Simulation summary

At the r2SCAN+U level, trigonal Ni3Cr10O18 [P-3] shows an energy above the convex hull of 51 meV/atom and a density of 5.45 g cm⁻³.
At the r2SCAN meta-GGA level, Mg4NiIn [Immm] shows an average Mg Bader charge of 1.42 e, an average Ni Bader charge of -2.90 e and an average In Bader charge of -2.78 e.
At the r2SCAN meta-GGA level, NaCeSn [P63/mmc] shows an average volume of sodium atoms by Bader partitioning of 10.9 Å3, an average volume of cerium atoms by Bader partitioning of 27.1 Å3 and an average volume of tin atoms by Bader partitioning of 51.1 Å3.
At the r2SCAN+rVV10 level, monoclinic K2CaPaS4 [P2/m] shows a size of the spin moment per protactinium atom with spin-orbit interaction included of 0.84 μB.
According to r2SCAN meta-GGA, rhombohedral Sc4RhPd2Ag [R-3m] has a 4d-projected electron count per Ag site in the occupied bands of 9.7 and a band center ε_4d − EF of occupied Ag states of -5.62 eV.
According to r2SCAN+rVV10, triclinic C10H10Br6N2O2U [P-1] has a stiffness coefficient c11 of 20.3 GPa, a stiffness coefficient c12 of 8.9 GPa, a stiffness coefficient c13 of 9.4 GPa, a stiffness coefficient c22 of 21.7 GPa, a stiffness coefficient c23 of 14.7 GPa and a stiffness coefficient c33 of 17.3 GPa.
At the r2SCAN meta-GGA level, triclinic RbPTeO5 [P-1] shows a dNN(P–O) of 1.49 Å, a dNN(Te–O) of 1.89 Å and a dNN(Rb–O) of 2.78 Å.
According to r2SCAN meta-GGA, Nb4InC2P [P-6m2] has an average interband contribution to Im(ε) in the 800–2500 nm range of 26.
At the HSE06 hybrid DFT level, monoclinic MgCrSi2O6 [C2/c] shows a calculated energy band gap of 3.62 eV.
At the r2SCAN meta-GGA level, MgTi2Mo [P4/mmm] shows a resistivity × MFP, worst axis of 17.4 ×10⁻¹⁶ Ω m².
At the r2SCAN+U level, monoclinic Bi2NiZrO6 [P2_1/c] shows a calculated Eg^dir of 3.20 eV and a calculated Eg (with SOC) of 2.62 eV.
At the r2SCAN+rVV10 level, C12H14Br2N2O4Zn [P-1] shows an electron band mass of 28.00 m₀.
At the r2SCAN+U level, Cs3NpCl8 [Cc] shows a μ_0M_s of 0.056 T.
At the r2SCAN+U level, orthorhombic V2O3F [Cmcm] shows a magnetization M of 0.00 μB per atom.
According to r2SCAN+U, orthorhombic Rb3UO4 [Cmmm] has a ΔHf of -2.49 eV per atom.
At the r2SCAN+U level, rhombohedral NaNi3(CO3)4 [R32] shows a magnetization M of 0.25 μB per atom.
At the r2SCAN meta-GGA level, trigonal Ti3NbGe2C2 [P3m1] shows a dNN(Ti–C) of 2.12 Å, a dNN(Nb–C) of 2.20 Å and a dNN(Ti–Ge) of 2.72 Å.
According to r2SCAN meta-GGA, triclinic Mg2(Se2O5)(SeO3) [P-1] has an electron band mass of 5.00 m₀.
At the r2SCAN meta-GGA level, rhombohedral La6CoPdPt2 [R3] shows a 4d-projected electron count per Pd site in the occupied bands of 9.2, a band center ε_4d − EF of occupied Pd states of -3.45 eV, a 5d-projected electron count per Pt site in the occupied bands of 8.9 and a band center ε_5d − EF of occupied Pt states of -3.88 eV.
At the r2SCAN+rVV10 level, orthorhombic LiTlSm2S4 [Cmcm] shows a valence-band separation Ev1 − Ev2 of 0.00 eV.
At the r2SCAN+rVV10 level, monoclinic C16H14CoN8 [P2_1/c] shows a site-projected magnetic moment of Co of 2.58 μB.
According to r2SCAN meta-GGA, orthorhombic MnAs2 [Pnnm] has an average volume of manganese atoms by Bader partitioning of 11.5 Å3 and an average volume of arsenic atoms by Bader partitioning of 22.0 Å3.
According to r2SCAN+U shifted to the HSE06 gap, triclinic Zn2MnTaO6 [P1] has a photon energy at which the direct absorption coefficient reaches 1 μm⁻¹ of 3.07 eV, a calculated absorption onset relative to the band gap of 0.33 eV, a photon energy at which the direct absorption coefficient reaches 10 μm⁻¹ of 4.06 eV, a 589 nm absorption coefficient due to k-conserving transitions of 0.00 per μm and a theoretical maximum power conversion efficiency of a 0.5 μm thick solar cell from direct absorption of 3.2 %.
According to r2SCAN meta-GGA, the 99Ru Mössbauer spectrum of Gd2Ru3Ge5 [Ibam] has a mean IS (vs. metallic Ru) of -0.44 mm/s.
At the r2SCAN meta-GGA level, monoclinic LiBa2Fe2N3 [C2/c] shows a Ba quadrupolar coupling magnitude of 61.7 MHz, a highest NQR transition frequency for Ba of 31.3 MHz, an iron electric field gradient (Vzz) of 9.76 ×10²¹ V/m² and an EFG asymmetry parameter η at the Fe site of 0.72.
At the r2SCAN+U+rVV10 level, triclinic Na2MnAuBr6 [P1] shows a site-projected magnetic moment of Mn of 4.15 μB and a site-projected magnetic moment of Au of -0.09 μB.
At the r2SCAN meta-GGA level, tetragonal Tl2CeO2F2 [I4/mmm] shows a valence-band separation Ev1 − Ev2 of 0.00 eV.
According to r2SCAN+U, gasparite-(Ce) (cerous arsenate) has an arsenic electric field gradient (Vzz) of -3.53 ×10²¹ V/m², an EFG asymmetry parameter η at the As site of 0.49, an As quadrupolar coupling magnitude of 26.6 MHz and a highest NQR transition frequency for As of 13.8 MHz.
At the HSE06 hybrid DFT level, monoclinic Nb3Te4 [C2/m] shows a calculated energy band gap of 0.00 eV. When Nb3Te4 (Nb3Te4 type, P63/m) is measured, the band gap is 0 eV (a metal, no gap).
At the r2SCAN+rVV10 shifted to the HSE06 gap level, monoclinic C10H8Br2Fe [P2_1] shows a photon energy at which the direct absorption coefficient reaches 1 μm⁻¹ of 4.88 eV, a calculated absorption onset relative to the band gap of 0.07 eV, a photon energy at which the direct absorption coefficient reaches 10 μm⁻¹ of 6.21 eV, a 589 nm absorption coefficient due to k-conserving transitions of 0.00 per μm and a theoretical maximum power conversion efficiency of a 0.5 μm thick solar cell from direct absorption of 0.0 %.
At the HSE06 hybrid DFT level, LiTlGeF6 [P312] shows a calculated Eg^dir of 6.44 eV, a calculated Eg (with SOC) of 6.00 eV and a calculated min. direct gap (incl. SOC) of 6.12 eV.
At the r2SCAN meta-GGA level, orthorhombic BaZnIn2Sn [Imm2] shows a barium electric field gradient (Vzz) of 2.45 ×10²¹ V/m², an EFG asymmetry parameter η at the Ba site of 0.09, a Ba quadrupolar coupling magnitude of 14.0 MHz, a highest NQR transition frequency for Ba of 7.01 MHz, a zinc electric field gradient (Vzz) of -1.49 ×10²¹ V/m² and an EFG asymmetry parameter η at the Zn site of 0.42.